{"compound": "Ho3CoO6", "space_group": "Cmc21", "method": "r²SCAN+U", "remark": "4f moments left out", "magnetic moment [μB per atom]": 0.40}
{"compound": "PtAu", "space_group": "R-3m", "method": "r2SCAN", "magnetic moment [μB per atom]": 0.00}
{"compound": "CdCu₂Sm₂", "space_group": "P4/mbm, No. 127", "method": "r²SCAN+rVV10", "remark": "4f moments left out", "magnetic moment [μB per atom]": 0.00}
{"compound": "Fe₄Si₄Zr₃", "space_group": "Immm, No. 71", "method": "r²SCAN+rVV10", "magnetic moment [μB per atom]": 0.00}
{"compound": "zircon LuO₄V", "method": "HSE06", "magnetic moment [μB per atom]": 0.00}
{"compound": "Li3Cd2SbO6", "space_group": "C2/m", "method": "r2SCAN", "magnetic moment [μB per atom]": 0.00}
{"compound": "PdZnZr₆", "space_group": "I4/mmm, No. 139", "method": "r2SCAN", "magnetic moment [μB per atom]": 0.00}
{"compound": "La₂O₇SrW", "space_group": "P2₁/c, No. 14", "method": "HSE06", "magnetic moment [μB per atom]": 0.00}
{"compound": "NbPdTe₂", "space_group": "P2₁/c, No. 14", "method": "r²SCAN+rVV10", "magnetic moment [μB per atom]": 0.00}
{"compound": "Mn₂O₅Sm", "space_group": "Pbam, No. 55", "method": "r²SCAN+U", "remark": "4f moments left out", "magnetic moment [μB per atom]": 0.00}
{"compound": "P₂TeY₃", "space_group": "P3̄m1, No. 164", "method": "r2SCAN", "magnetic moment [μB per atom]": 0.00}
{"compound": "C15 LaPt2", "space_group": "Fd-3m", "method": "r2SCAN", "magnetic moment [μB per atom]": 0.00}
{"compound": "Sb2O(SO4)2", "space_group": "P41212", "method": "r²SCAN+rVV10", "magnetic moment [μB per atom]": 0.00}
{"compound": "Be₂CdSe₃", "space_group": "Fdd2, No. 43", "method": "r2SCAN", "magnetic moment [μB per atom]": 0.00}
{"compound": "Ge₂Nb₂O₇", "space_group": "P2₁, No. 4", "method": "r2SCAN", "magnetic moment [μB per atom]": 0.00}
{"compound": "pyrochlore Ge₂In₂O₇", "method": "r2SCAN", "magnetic moment [μB per atom]": 0.00}
{"compound": "AgAl₃As₂Te₂", "space_group": "P4̄m2, No. 115", "method": "r²SCAN+rVV10", "magnetic moment [μB per atom]": 0.00}
{"compound": "Ga₃MnRu₄", "space_group": "I4/mmm, No. 139", "method": "OFR2", "remark": "the magnetic order is undecided", "magnetic moment [μB per atom]": 0.00}
{"compound": "Mg2Ti3O8", "space_group": "P63mc", "method": "r2SCAN", "magnetic moment [μB per atom]": 0.00}
{"compound": "Ca₂GeZn₃", "space_group": "P6̄m2, No. 187", "method": "r²SCAN+rVV10", "magnetic moment [μB per atom]": 0.00}
{"compound": "Cu₂Ge₂Nd", "space_group": "I4/mmm, No. 139", "method": "r2SCAN", "remark": "4f moments left out", "magnetic moment [μB per atom]": 0.00}
{"compound": "Cl₆O₄Pr₃Ta", "space_group": "P6₃/m, No. 176", "method": "r²SCAN+rVV10", "remark": "4f moments left out", "magnetic moment [μB per atom]": 0.00}
{"compound": "Ba16WTe7O40", "space_group": "P-1", "method": "r²SCANh", "magnetic moment [μB per atom]": 0.00}
{"compound": "Ba17PbCr12S36", "space_group": "C2", "method": "HSE06", "remark": "the magnetic order is undecided", "magnetic moment [μB per atom]": 0.00}
{"compound": "Zr4TiC5", "space_group": "R-3m", "method": "r2SCAN", "magnetic moment [μB per atom]": 0.00}
{"compound": "Cu₄Se₃Te", "space_group": "Pmn2₁, No. 31", "method": "r²SCAN+rVV10", "magnetic moment [μB per atom]": 0.00}
{"compound": "FOTi", "space_group": "P2₁/c, No. 14", "method": "r2SCAN", "remark": "the magnetic order is undecided", "magnetic moment [μB per atom]": 0.33}
{"compound": "AsOZr₃", "space_group": "Cmcm, No. 63", "method": "r2SCAN", "magnetic moment [μB per atom]": 0.00}
{"compound": "Ge₂Ni₂Y", "space_group": "I4/mmm, No. 139", "method": "r2SCAN", "magnetic moment [μB per atom]": 0.00}
{"compound": "In₄Te₃", "space_group": "Pnnm, No. 58", "method": "HSE06", "magnetic moment [μB per atom]": 0.00}
{"compound": "Ca3MgFe2(CO3)6", "space_group": "P-1", "method": "r²SCAN+U", "magnetic moment [μB per atom]": 0.00}
{"compound": "Bi₁₅Mg₃₂NbO₇₂", "space_group": "P3, No. 143", "method": "r2SCAN", "magnetic moment [μB per atom]": 0.00}